When cubic AuPdSnZr [#216] (using the ZrPdCuSn cell parameters) is calculated with AM05, the density of states within about 0.2 eV of the Fermi level is 0.354 states/eV per atom.
When tetragonal PtRh4Ti5 [#123] is calculated with optB88-vdW, the density of states within about 0.2 eV of the Fermi level is 1.226 states/eV per atom.
When CaZn2Al2 [P4/mmm] is calculated with LDA, the density of states within about 0.2 eV of the Fermi level is 0.285 states/eV per atom.
We ran PBEsol on monoclinic Cu2MnSeSnTe3 [#8] (using the MgCu2SnTe3Se cell parameters) and found that its density of states within about 0.2 eV of the Fermi level is 0.278 states/eV per atom, its spin polarisation near the Fermi level is 3.80 % and its largest spin moment on one atom is 4.026 μB.
When trigonal NbV5 [#164] is calculated with BEEF-vdW, the density of states within about 0.2 eV of the Fermi level is 1.716 states/eV per atom.
When Ta2CoRu5 [I4/mmm] is calculated with HSE06, the density of states within about 0.2 eV of the Fermi level is 0.847 states/eV per atom.
When TiBiS2 [P-6m2] (on the lattice of TiBiSe2) is calculated with PBEsol, the density of states within about 0.2 eV of the Fermi level is 0.553 states/eV per atom, the mean Fermi velocity is 4.633 10⁵ m/s, the spin polarisation near the Fermi level is 2.06 % and the largest spin moment on one atom is 0.506 μB.
We ran optB86b-vdW on trigonal Pt2S3Se3Ta [#156] (ε_[1-100] = -2.4%, uniaxial) and found that its density of states within about 0.2 eV of the Fermi level is 0.244 states/eV per atom.
When orthorhombic Eu2Ge6PdPt [#38] is calculated with HSE06, the density of states within about 0.2 eV of the Fermi level is 0.295 states/eV per atom, the spin polarisation near the Fermi level is -2.21 % and the largest spin moment on one atom is 6.957 μB.
We ran MVS on trigonal NbPt2S2Se4 [#156] and found that its density of states within about 0.2 eV of the Fermi level is 0.299 states/eV per atom.
We ran r2SCAN on rhombohedral CoIn2NiSb2 [#160] (biaxially strained by -0.5% in the (10-10) plane) and found that its density of states within about 0.2 eV of the Fermi level is 0.297 states/eV per atom, its energy relative to the unstrained cell is 0.492 meV/atom and its mean in-plane stress, positive in tension is -0.805 GPa.
When MoC [Cmcm] is calculated with r2SCAN+SOC, the density of states within about 0.2 eV of the Fermi level is 0.482 states/eV per atom and the mean Fermi velocity is 6.049 10⁵ m/s.
We ran PBEsol on hexagonal PdSn [#194] and found that its density of states within about 0.2 eV of the Fermi level is 0.467 states/eV per atom and its mean Fermi velocity is 8.101 10⁵ m/s.
We ran HSE12s on rhombohedral Nb2W5 [#166] (biaxially strained by +1% in the (0001) plane) and found that its density of states within about 0.2 eV of the Fermi level is 0.358 states/eV per atom and its energy relative to the unstrained cell is 3.675 meV/atom.
We ran HSE06 on tetragonal AgTi2 [#139] (ε_[001] = -1%, uniaxial) and found that its density of states within about 0.2 eV of the Fermi level is 0.365 states/eV per atom, its mean Fermi velocity is 5.387 10⁵ m/s, its energy relative to the unstrained cell is 0.305 meV/atom and its uniaxial stress, positive in tension is -0.444 GPa.
We ran r2SCAN on IrNiCu [I4mm] (at 10 GPa) and found that its density of states within about 0.2 eV of the Fermi level is 1.181 states/eV per atom and its mean Fermi velocity is 2.868 10⁵ m/s.
We ran HSE06 on trigonal Al3Ir2 [#164] and found that its density of states within about 0.2 eV of the Fermi level is 0.429 states/eV per atom.
We ran LDA on rhombohedral Ir3NbSi4 [#146] and found that its density of states within about 0.2 eV of the Fermi level is 0.434 states/eV per atom.
We ran HSE06 on Pd5Sn [C2/m] and found that its density of states within about 0.2 eV of the Fermi level is 0.334 states/eV per atom.
We ran HSE12 on Sr2ZnAl7 [P-4m2] and found that its density of states within about 0.2 eV of the Fermi level is 0.184 states/eV per atom.
We ran r2SCAN+rVV10 on trigonal Se2TaTe2W [#156] (+1% (0001) biaxial strain, out-of-plane dimension fixed) and found that its density of states within about 0.2 eV of the Fermi level is 0.479 states/eV per atom, its energy relative to the unstrained cell is 2.776 meV/atom and its mean in-plane stress, positive in tension is 1.825 GPa.
When A15 AuV3 (biaxially strained by -1.2% in the (001) plane) is calculated with r2SCAN+SOC (remark: doubtful: the average over energy may be far from the value at the Fermi level itself, and can even change the other way), the density of states within about 0.2 eV of the Fermi level is 1.605 states/eV per atom.
We ran r2SCAN on monoclinic C5GeSn2 [#6] and found that its density of states within about 0.2 eV of the Fermi level is 0.262 states/eV per atom.
When Mo3Al [Immm] is calculated with PBEsol, the density of states within about 0.2 eV of the Fermi level is 0.741 states/eV per atom, the mean Fermi velocity is 3.814 10⁵ m/s, the shear modulus (Hill average) is 104.1 GPa, the Young's modulus (Hill average) is 271.2 GPa, the Drude plasma energy (mean over directions) is 4.836 eV and the resistivity times mean free path, ρλ (mean over directions) is 9.898 10⁻¹⁶ Ω m².